Calculated properties

Task: estimate the r2SCAN result for Ba5Sn (space group P4/mmm) (with the lattice vectors of Ba5Ga).
Answer: mean nearest-neighbor separation 3.898 Å and average distance from the Sn site to its 8 nearest neighbors 3.574 Å

Q: What does PBEsol give for ordered Cd0.5Mg0.5Se (space group P3m1)?
A: The hole effective mass (harmonic mean over directions) is 0.412 m_e.

Task: estimate the HSE06 result for NbSbTi (space group P4/nmm).
Answer: formation energy from the elements -0.42 eV per atom

Q: What does PET-MAD-S 1.6 (machine-learned potential) give for platinum (Pt) (space group R-3m) (ε_biax = -2% in the (0001) plane)?
A: The ΔE vs. the undeformed cell is 12.49 meV/atom and the average of the two in-plane principal stresses (tension taken as positive) is -7.192 GPa.

Task: estimate the PBEsol result for MnFe2Co4Pt2 (space group P3m1) (+1% biaxial strain in the (0001) plane).
Answer: computed band gap Eg 0.00 eV

Task: estimate the OFR2 result for CaSnCd2O4 (space group P1) (remark: doubtful: it includes the strain energy of another functional's geometry).
Answer: energy relative to the Pmm2 ordering -19.56 meV/atom

Q: What does PBEsol give for Ag2AuSb4 (space group C2/m) (-1% biaxial strain in the (001) plane)?
A: The computed band gap Eg is 0.00 eV.

Task: estimate the PBEsol result for AgGa2PSe2 (space group I-4m2).
Answer: volume per atom 22.8 A^3/atom